[GW (G0W0@PBE)] AlSc2InN4 (P-4m2), -2.25% axial strain in the [100] direction: computed band gap E_g = 2.4 eV
[r2SCAN0] TiSi2O6 (C2): computed band gap E_g = 7.3 eV
[PBE+D3(BJ)] BrF3 (Cmc21), under biaxial strain of +1% in the (001) plane: computed band gap E_g = 2.1 eV
[WC] InTi (P4/mmm), +1.5% axial strain in the [100] direction: computed band gap E_g = 0.0 eV
[revPBE] zinc-blende Si0.5Ge0.5 (F-43m), applied [110]–[001] shear of +3.38%: computed band gap E_g = 0.4 eV [observed: Si0.5Ge0.5 (alloy, amorphous): optical gap = 1.43 eV (film, hydrogenated a-Si,Ge:H, about 50 at.% Ge, magnetron sputtered, Tauc plot)]
[PBE0] AlYN2 (P3m1): computed band gap E_g = 3.5 eV
[rev-vdW-DF2] NbCrS2Se2 (P2/m): computed band gap E_g = 0.0 eV
[HSE06] ordered Ga0.5Al0.5N (R-3m): computed band gap E_g = 3.7 eV
[PBE] SiPbN2F2 (Cmmm): computed band gap E_g = 0.0 eV
[rev-vdW-DF2] Mo2WS6, isolated sheet: computed band gap E_g = 1.8 eV
[HSE06@PBE] HgCdCs2F6 (Fm-3m): computed band gap E_g = 3.7 eV
[vdW-DF-C09] SeMoS6 (P4/mmm), at 4 gigapascals: computed band gap E_g = 0.0 eV